| formula | space group | system | method | remark | result |
|---|---|---|---|---|---|
| CaIr2B2 | Fddd | r2SCAN structure, axes a < b < c | DFT (PBEsol) | - | ballistic conductance per unit area across the (111) plane 0.188 ×10¹⁵ S/m² |
| Zr2PdSb3 | P-4m2 | r2SCAN structure | hybrid DFT (HSE06) | - | ballistic conductance per unit area across the (001) plane 0.146 ×10¹⁵ S/m²; ballistic conductance per unit area across the (100) plane 0.471 ×10¹⁵ S/m²; ballistic conductance per unit area across the (110) plane 0.412 ×10¹⁵ S/m²; ballistic conductance per unit area across the (101) plane 0.435 ×10¹⁵ S/m²; ballistic conductance per unit area across the (111) plane 0.396 ×10¹⁵ S/m² |
| ScCd7 | Cmcm | r2SCAN structure, axes a < c < b | DFT (r2SCAN) | - | ballistic conductance per unit area across the (111) plane 0.435 ×10¹⁵ S/m² |
| L12-ordered CuAu3 | - | - | TASK | not checked against measurements | ballistic conductance per unit area across the (001) plane 0.744 ×10¹⁵ S/m²; ballistic conductance per unit area across the (110) plane 0.785 ×10¹⁵ S/m²; ballistic conductance per unit area across the (111) plane 0.766 ×10¹⁵ S/m²; ⟨G/A⟩ in the ballistic limit, averaged over all plane normals 0.765 ×10¹⁵ S/m² |
| Y2AlGe3 | Pnma | r2SCAN structure, axes b < a < c | DFT (r2SCAN) | - | ballistic conductance per unit area across the (001) plane 0.179 ×10¹⁵ S/m²; ballistic conductance per unit area across the (100) plane 0.375 ×10¹⁵ S/m²; ballistic conductance per unit area across the (010) plane 0.190 ×10¹⁵ S/m²; ballistic conductance per unit area across the (110) plane 0.276 ×10¹⁵ S/m²; ballistic conductance per unit area across the (101) plane 0.358 ×10¹⁵ S/m²; ballistic conductance per unit area across the (011) plane 0.188 ×10¹⁵ S/m² |
| Li2Sb | P-62c | r2SCAN structure | hybrid DFT (HSE06) | this method found a gap on its coarse mesh, which may be false | ballistic conductance per unit area across the (0001) plane 0.240 ×10¹⁵ S/m²; ballistic conductance per unit area across the (10-10) plane 0.0348 ×10¹⁵ S/m²; ballistic conductance per unit area across the (11-20) plane 0.0358 ×10¹⁵ S/m²; ballistic conductance per unit area across the (10-11) plane 0.178 ×10¹⁵ S/m² |
| LaOs2Si2 | I4/mmm | - | DFT (PBEsol) | not checked against measurements | ballistic conductance per unit area across the (001) plane 0.689 ×10¹⁵ S/m²; ballistic conductance per unit area across the (100) plane 0.431 ×10¹⁵ S/m²; ballistic conductance per unit area across the (110) plane 0.438 ×10¹⁵ S/m²; ballistic conductance per unit area across the (101) plane 0.486 ×10¹⁵ S/m²; ballistic conductance per unit area across the (111) plane 0.448 ×10¹⁵ S/m²; ⟨G/A⟩ in the ballistic limit, averaged over all plane normals 0.533 ×10¹⁵ S/m² |
| antifluorite Ir2P | - | r2SCAN structure | DFT (PBEsol) | the lattice has imaginary phonons at 295 K in one or more functionals | ballistic conductance per unit area across the (001) plane 0.798 ×10¹⁵ S/m²; ballistic conductance per unit area across the (110) plane 0.822 ×10¹⁵ S/m²; ballistic conductance per unit area across the (111) plane 0.842 ×10¹⁵ S/m² |
| Ti6Ge5 | Ibam | r2SCAN structure, axes c < a < b | hybrid DFT (HSE06) | - | ballistic conductance per unit area across the (001) plane 0.388 ×10¹⁵ S/m²; ballistic conductance per unit area across the (100) plane 0.255 ×10¹⁵ S/m²; ballistic conductance per unit area across the (010) plane 0.208 ×10¹⁵ S/m²; ballistic conductance per unit area across the (110) plane 0.255 ×10¹⁵ S/m²; ballistic conductance per unit area across the (101) plane 0.361 ×10¹⁵ S/m²; ballistic conductance per unit area across the (011) plane 0.380 ×10¹⁵ S/m² |
| Ca2Ni3Ge2 | Pmma | r2SCAN structure, axes b < c < a | r2SCAN+SOC | - | ballistic conductance per unit area across the (001) plane 0.137 ×10¹⁵ S/m²; ballistic conductance per unit area across the (100) plane 0.361 ×10¹⁵ S/m²; ballistic conductance per unit area across the (010) plane 0.489 ×10¹⁵ S/m²; ballistic conductance per unit area across the (110) plane 0.481 ×10¹⁵ S/m²; ballistic conductance per unit area across the (101) plane 0.272 ×10¹⁵ S/m²; ballistic conductance per unit area across the (011) plane 0.436 ×10¹⁵ S/m² |
| CaPd2Ge2 | I4/mmm | r2SCAN structure | hybrid DFT (HSE06) | - | ballistic conductance per unit area across the (001) plane 0.649 ×10¹⁵ S/m²; ballistic conductance per unit area across the (100) plane 0.669 ×10¹⁵ S/m²; ballistic conductance per unit area across the (110) plane 0.652 ×10¹⁵ S/m²; ballistic conductance per unit area across the (101) plane 0.677 ×10¹⁵ S/m²; ballistic conductance per unit area across the (111) plane 0.667 ×10¹⁵ S/m² |
| SrMg2Pd | Cmcm | r2SCAN structure, axes a < c < b | DFT (r2SCAN) | - | ballistic conductance per unit area across the (001) plane 0.566 ×10¹⁵ S/m²; ballistic conductance per unit area across the (100) plane 0.451 ×10¹⁵ S/m²; ballistic conductance per unit area across the (010) plane 0.302 ×10¹⁵ S/m²; ballistic conductance per unit area across the (110) plane 0.460 ×10¹⁵ S/m²; ballistic conductance per unit area across the (101) plane 0.509 ×10¹⁵ S/m²; ballistic conductance per unit area across the (011) plane 0.512 ×10¹⁵ S/m² |